We ran WC on the (110) Pt3Au surface in Pmmm (film 9.1 angstroms in thickness) and found that its calculated band gap is 0.00 eV.

When W4Rh5Zn in P4/mmm is calculated with HSE06 hybrid DFT, the calculated band gap is 0.00 eV.

When the (100) Hf4Ru3Ir surface in I4/mmm (film 4.6 angstroms in thickness) is calculated with HSE06 hybrid DFT, the calculated band gap is 0.00 eV.

When SrAu2SiSe4 in I222 is calculated with HSE06 hybrid DFT, the calculated band gap is 1.82 eV.